Q: What does rVV10 give for C7H5P (Pc)?
A: The electron band mass is 2.14 m_e.

Q: What does r2SCAN meta-GGA give for tetragonal Zn<sub>2</sub>TiO<sub>4</sub> (+1.5% biaxial strain in the (001) plane, other dimensions held)?
A: The energy difference ΔE with respect to the unstrained lattice is 5.615 meV/atom and the mean biaxial stress (tension positive) is 5.525 GPa.

Task: estimate the r2SCAN meta-GGA result for Cr<sub>2</sub>SnC (R3m).
Answer: bulk modulus B<sub>0</sub> 100 GPa

Task: estimate the optB88-vdW result for Ga<sub>3</sub>Al<sub>4</sub>P<sub>6</sub>As (R3m).
Answer: electron band mass 0.35 m_e

Q: What does SevenNet-l3i5 (machine-learned potential) give for MnPdO<sub>4</sub> (P2<sub>1</sub>/c)?
A: The V/N is 11 Å3/atom.

Q: What does DFT (PBEsol) give for LiSmPd<sub>2</sub>P<sub>2</sub> (P-3m1)?
A: The electronic density of states near the Fermi level (within about 0.2 eV) is 1.676 states/eV per atom, the spin polarization ratio near the Fermi energy is 71.24 % and the highest spin moment of any atom is 5.312 μB.

Q: What does r2SCAN meta-GGA give for PbGe2SeTe2 (Cm)?
A: The Pb-site bond length averaged over the 6 nearest neighbours is 3.137 Å.

Q: What does HSE06 hybrid DFT give for SrCa<sub>3</sub>Cu<sub>4</sub> (P3m1)?
A: The electronic density of states near the Fermi level (within about 0.2 eV) is 0.436 states/eV per atom.

Q: What does DFT (PBEsol) give for Cs<sub>2</sub>PbCl<sub>5</sub>Br (I4mm)?
A: The C<sub>33</sub> is 16.78 GPa, the C<sub>44</sub> is 7.72 GPa, the isotropic Poisson ratio (VRH) is 0.274, the longitudinal sound speed in the polycrystalline material is 2.155 km/s, the isotropic aggregate V<sub>S</sub> is 1.203 km/s and the θ<sub>D</sub>^el is 125.5 K.

Q: What does N12-SX give for CO<sub>2</sub> (Pa-3)?
A: The theoretical smallest valence-to-conduction band gap at the same k-point is 8.840 eV.

Task: estimate the r2SCAN meta-GGA result for Ta4IrPt3Al4 (Amm2) (at 10 GPa).
Answer: electronic density of states near the Fermi level (within about 0.4 eV) 0.514 states/eV per atom

Q: What does SevenNet-l3i5 (machine-learned potential) give for KZn2I5 (C2) (remark: without LO-TO splitting)?
A: The highest Γ-point phonon frequency is 192 1/cm.

Task: estimate the r2SCAN meta-GGA result for Ag<sub>2</sub>Cu<sub>3</sub>Al<sub>5</sub> (Cm).
Answer: electronic density of states near the Fermi level (within about 0.2 eV) 0.219 states/eV per atom

Q: What does LAK give for Y2CS (R-3m) (remark: doubtful: it includes the strain energy of another functional's geometry)?
A: The ΔH<sub>f</sub> is -1.5 eV atom⁻¹.

Task: estimate the r2SCAN meta-GGA result for Ca3RuO6 (C2/m) (on the lattice of Ba3RuO6).
Answer: spin polarization ratio near the Fermi energy 99.96 % and highest spin moment of any atom 1.446 μB

Q: What does HISS give for TaV<sub>6</sub> (I4/mmm) (remark: doubtful: it relaxed to a cell whose proportions differ from the given one's by over 8%)?
A: The V/N is 14 Å3/atom.